First-principles data

FeMn2Te3 (R-3c, no. 167), biaxial ε_∥ = +3%, (0001) plane / DFT-PBE / net magnetic moment 1.55 μB per atom